DFT results

ZrO₂:(Ca,Mo) in the polar Pca2₁ phase, on 6.25% and 6.25% of cation sites respectively, σ = 0, Zr₂₈Ca₂Mo₂O₆₄ SQS (one configuration), monodomain, direction 1 = longest axis, direction 3 = +P defined from the fluorite structure by LDA (remark: not checked against measurements) → d33,f (clamped film, along c) -5.73 pm/V
hexagonal La₂O₃ (P3̄m1), migration of the S_O–v_O pair, path: the lowest for long-range travel within one plane, charge +2 by HSE06 (remark: not checked against measurements) → lowest principal value of the migration dipole tensor, P_saddle − ⟨P_ground⟩ with the ground state averaged over its orientations (positive when it dilates the lattice) -0.5 eV, intermediate principal component of the activation elastic dipole, saddle point minus orientation-averaged ground state (positive if it expands the crystal) 5.0 eV, highest principal value of the activation elastic dipole tensor (saddle point minus orientation-averaged ground state, positive for expansion) 11.0 eV
Si2N2O (Cmc21), B on Si's site next to C on N's site, charge -1, spin 1/2, about C1 symmetry, nucleus: Si with 1 O at 1.63 Å and 3 N at 1.70 to 1.74 Å, 4.2 Å from the atom with the most spin by PBEsol on HSE06 geometries → spin density integrated over the atom's Voronoi cell 0.003 electrons
non-crystalline In-Ga oxide of metal composition In:Ga = 1:5, Ga atom (bonded to 4 O; to 5 O without the defect; 2.26 Å from the defect) at an O vacancy holding two H (charge +2; as one H on metal and a hydroxyl; the missing O was bonded to 3 Ga; nearest metals Ga at 1.9 Å, Ga at 2.2 Å, Ga at 2.3 Å, In at 3.5 Å and Ga at 3.7 Å) by HSE06 on r²SCAN geometries (remark: such values missed their lab check; a learned potential made the glass; the sign means little, as η is near 1) → ⁷¹Ga quadrupole coupling constant (C_Q) 19.5 MHz
GaN, v_Ga–Fe_Ga complex, μ_tot(q = -1) = 5 μB, μ_tot(q = -2) = 6 μB by HSE06 (remark: may be a broken-symmetry spin state; the spin is unsure; such values missed their lab check) → FWHM at 0 K of the luminescence from electron capture by a centre of charge -1 0.39 eV, FWHM at 0 K of the luminescence from hole capture by a centre of charge -2 0.37 eV
Pt (Fm-3m), interstitial P, under 1 bar of P2, if no compound forms by RPBE on rescaled r²SCAN geometries (remark: not checked against measurements; run without spin, though r2SCAN would give the crystal moments) → log₁₀ solubility of P (P/host atomic ratio) at 100 °C -2.4, log₁₀ solubility of P (P/host atomic ratio) at 400 °C -3.6, log₁₀ solubility of P (P/host atomic ratio) at 800 °C -4.1
α-cristobalite SiO₂(101) with a single-silanol density of 4.9 × 10^14 cm⁻², etch step (*O)3Si(OH) + HF(g) + NH3(g) → (*O)3SiF + H2O(g) + NH3(g) (HF replacing OH, with NH3 as the proton's relay), 1.63 nm² surface cell by rev-vdW-DF2//r²SCAN+rVV10 (remark: r2SCAN+rVV10 missed its lab check on barriers; a higher saddle may lie on the way; the saddle covers only a later part of the step; the saddle covers only part of the step) → barrier for the reverse step, starting from the adsorbed products 0.72 eV
amorphous In-Zn oxide (In:Zn = 1:5), metal with a share of the trapped electrons at an O vacancy holding one H (charge -1; with two electrons trapped on metals) by HSE06 ΔSCF on r²SCAN geometries (remark: not checked against measurements; a learned potential made the glass; most sites may ionize in a larger cell; some sites include a lasting rearrangement of the glass; most sites are probably less stable than at charge +1) → 1σ width of the In 3d core-level shift (CLS) distribution for the 10 sites where that species is In 0.16 eV, 1σ width of the Zn 2p core-level shift (CLS) distribution for the 22 sites where that species is Zn 0.38 eV
individual tin adatom on the surface of monolayer 1T-HfS₂ by r²SCAN+rVV10 (remark: may depend on the cell and k-mesh) → shortest interatomic distance to S at the equilibrium adsorption site (lowest in energy) 2.61 angstrom, height above the topmost atom of the clean surface at the most stable adsorption site 1.59 angstrom, q_Bader at the most stable adsorption site 1.10 e, absolute Hirshfeld spin moment of the adatom at its most stable site 0.02 μ_B
an extra Mo atom in amorphous Al2SiO5, mean over cells' lowest sites by PBEsol on r²SCAN geometries (remark: not checked against measurements; a learned potential made the glass; this method may prefer other sites) → (0/2+) level relative to the valence band maximum 2.42 eV
hexagonal Re (P6₃/mmc), free-standing [0001] NW (diameter 0.65 nm), 10 atoms per unit cell, T = 300 K, transport along the wire axis by PBEsol on rescaled r²SCAN geometries (remark: not checked against measurements) → ballistic-limit conductance (chemical potential shift Δμ = -0.2 eV) 7.49 G₀, ballistic-limit conductance (chemical potential shift Δμ = -0.1 eV) 6.61 G₀, ballistic-limit conductance (chemical potential shift Δμ = +0.1 eV) 6.00 G₀, ballistic-limit conductance (chemical potential shift Δμ = +0.2 eV) 6.05 G₀
VN (P-6m2), Zn migration by the interstitial mechanism by RPBE on r²SCAN geometries (remark: not checked against measurements) → migration barrier in all three dimensions 2.19 eV, solution energy at the highest saddle point, relative to bulk Zn 11.80 eV